Calculations on YNi₂TaO₆ (R3, no. 146) (constrained to the ScNi₂TaO₆ lattice) with PBEsol+DMFT yield a long-time d-shell moment in the paramagnet (maximum over sites) of 1.853 μ_B and a maximum instantaneous local moment of a d shell of 1.901 μ_B.

With PBEsol, we obtain for InZnSb (R3m, no. 160) an average volume per atom of 24.6 Å3/atom.

With PBEsol, we obtain for Ti2SiC (P63/mmc) an E_f of -0.88 eV/atom.

With TM, we obtain for MoFeIr₂ (Pmmm, no. 47) (remark: not the ground state) a total magnetic moment per atom of 0.62 Bohr magnetons per atom.

Calculations on NpCuPO (P4/nmm, no. 129) (+0.8% [001] uniaxial strain) with r2SCAN yield a total magnetic moment per atom of 0.76 Bohr magnetons per atom.

Calculations on Sr₃CoVO₆ (R3̄c, no. 167) with PBE+U yield a maximum atom-resolved spin moment of 2.680 μ_B.

With PET-MAD-S 1.6 (machine-learned potential), we obtain for In₇Pb₅ (Pmm2, no. 25) (+1.5% (001) biaxial strain) (remark: doubtful: it relaxed to a cell whose proportions differ from the given one's by over 8%) an average volume per atom of 28.5 Å3/atom.

With r2SCAN+rVV10, we obtain for Mg₃Y₂Lu₂Co₂ (P2/m, no. 10) a calculated Eg of 0.00 eV.

Calculations on gadolinium dicarbide (C2/c, no. 15) with PBEsol yield a polycrystalline P-wave velocity of 4.757 km/s, an aggregate shear-wave velocity VS of 2.546 km/s and a Debye temperature from elastic wave velocities of 351.0 K.

With HSE06, we obtain for tin ditelluride (P6₃mc, no. 186) a calculated Eg of 0.00 eV.

Experiment gives SnTe (cubic, Fm-3m) at ambient pressure a density of 6.445 g/cm³ (298 K). With r2SCAN, we obtain for SnTe (Pm-3m) (at 4 GPa) a cell length a of 3.781 Å, a D_calc of 7.565 g/cm^3, an avg. NN distance rNN of 3.275 Å, a minimum first-shell distance around Te of 3.275 Å, a maximum first-shell bond length around tellurium of 3.275 Å and a volumetric change of -7.644 %.

With r2SCANh, we obtain for Hg₂Zn₄S₃Se₃ (P3m1, no. 156) a calculated Eg of 1.49 eV.

Calculations on La4Ti3O12 (R-3) (+1.8% shear strain between [11-20] and [1-100]) with r2SCAN yield a CBM effective mass of 1.72 mₑ.

Calculations on MnRh2SO8 (P2/m) with r2SCAN yield an average volume per atom of 9.4 Å3/atom.

Calculations on CdZrN₂ (I4₁/amd, no. 141) (+1% [001] uniaxial strain) with AM05 yield a calculated minimum direct energy gap of 1.464 eV.

Calculations on Na₂TlNbO₄ (I4̄2m, no. 121) (+2% (110) biaxial strain) with PBEsol yield a directionally averaged hole effective mass (harmonic mean) of 2.127 mₑ, a total energy per atom referenced to zero strain of 1.457 meV atom⁻¹ and an avg. in-plane stress (+ = tension) of 0.781 GPa.